First-principles data

BEEF-vdW on rescaled rev-vdW-DF2 geometries run on substitutional Pd at the Co site 3.0 Å below the Co/Si-terminated CoSi(100) surface (remark: the same calculation in rev-vdW-DF2 missed its lab check on pure metals; the clean slab may be magnetic) finished: Pd_Co defect formation energy (μ_Pd from solid Pd, μ_Co from ferromagnetic bulk Co) = 0.73 eV
r2SCAN+rVV10 run on hydroxylated α-cristobalite SiO2(101) (single silanols, 4.9 OH/nm²), band of the rock of CH3 bonded to Si (mixed with the antisymmetric Si-C stretch of CH3 bonded to Si; the 2nd highest in wavenumber of 3 such; 2 modes per cell) at the reacting site before the step O-SiMe3* + MoO2Cl2 → O-MoO2Cl* + SiMe3Cl (earlier: SiMe3(NMe2) binds at O-H and loses NMe2 as HNMe2), 1.6 nm² cell (remark: not checked against measurements) finished: infrared intensity I_⊥ (per cell, field perpendicular to the surface plane) = 0.2 km/mol
spin-polarized r2SCAN+rVV10 on geometries relaxed without spin run on RuAl/Hf0.5Zr0.5O2/RuAl capacitor (polar Pca2_1 (001) film, (110) electrodes, short-circuited), 8 cation planes thick, ordered alloy, CsCl-type RuAl strained to fit the film, abrupt single-domain model, polarization counted from cubic fluorite, with 1/2 N added for each outermost cation at its top interface, polarized toward the top interface (remark: the same calculation in HSE06 missed its lab check) finished: electron Schottky barrier height with polarization pointing away from the interface = 1.61 eV, electron barrier Φ_e at the interface with positive bound polarization charge = 1.39 eV, hole injection barrier at the electrode from which the polarization points away = 3.01 eV, Φ_p (P pointing toward the interface) = 3.23 eV
r2SCAN + T-matrix and Boltzmann transport run on wurtzite GaN (space group P63mc), interstitial Na, charge +1, no free-carrier scattering, 1e20 defects/cm³, averaged over directions (remark: this method missed its lab check on dopants that give free carriers; the defect's scattering is probably a little low) finished: κ_L (300 K, massless defect, IFC perturbation only) = 146 W m⁻¹ K⁻¹
r2SCAN+rVV10 run on glassy Nb2O5, reaction Nb-O + H2S → Nb-SH + H-O of one molecule with one Nb-O bond, at one 3.39 Å bond picked for a low transition state, with the attacked Nb bonded to 5 O, and the leaving O to 2 Nb at angles of 113° and 134° to the bond (remark: this method missed its lab check on reaction energies; a learned potential made the glass; other bonds change too; the search is unsure in glasses with a metal; the attacked bond doesn't fully break; counted from a lower form of the glass) finished: ΔG_rxn (25 °C, each gas at 1 bar) = 0.03 eV, ΔG_rxn (400 °C, each gas at 1 bar) = 0.68 eV, ΔG_rxn (900 °C, each gas at 1 bar) = 1.51 eV
ωB97X-D3(BJ) run on vapour-phase abstraction Al(CH3CH(CH3)O)(CH3)2 + O → Al(CH3C(CH3)O)(CH3)2 + OH finished: activation entropy ΔS‡ at 298 K and 1 bar (triplet pathway, relative to isolated reactants) = -135.0 J/(mol K), ZPE correction to ΔH‡ (triplet surface, relative to separated reactants) = -12.1 kJ/mol
LC-ωPBE-D3(BJ)/SMD//B3LYP-D4 run on aqueous cleavage of the Si-O bond of Si(CH3)(OH)2-OSiH3 (a cluster model of a low-k organosilicate) by water (helped by F⁻), 3 further explicit waters, etchant at 1 mol/L, associative path (remark: this method missed its lab check; the change with temperature is unreliable) finished: log10 of the Eyring rate constant per bond (s⁻¹) at 80 °C and 1 M etchant = -2.4
optB88-vdW//rev-vdW-DF2 run on reaction MoO2(acac)2(g) + 7 CH3OH(g) → Mo(s) + 13/2 CO2(g) + 21/2 CH4(g), acac: acetylacetonate (remark: this method missed its lab check, putting depositions too far uphill) finished: electronic contribution to the reaction energy = -5.52 eV, ΔG_rxn (200 °C, each gas at 1 bar) = -11.54 eV, ΔG_rxn (300 °C, each gas at 1 bar) = -12.63 eV, ΔG_rxn (400 °C, each gas at 1 bar) = -13.70 eV